triclinic CoMnF6 [P-1, no. 2] (transition: Curie) was studied in r2SCAN+U fit to orders, where its Curie-Weiss temperature from energy mapping equals -427 K and its spin-wave bandwidth (total-energy mapping method) equals 53 meV.
Within r2SCAN+U fit to orders, orthorhombic MnVO3 [Cmcm, no. 63] (transition: Curie) is found to have a Curie-Weiss temperature from energy mapping of 20 K, a spin-wave bandwidth (total-energy mapping method) of 132 meV and a magnon stiffness by total-energy mapping analysis of 29 meV Å². Measurements on MnVO3 (MnVO3 II, orthorhombic distorted perovskite, Pnma) find a Curie-Weiss temperature of -250 K (Curie-Weiss fit above 100 K).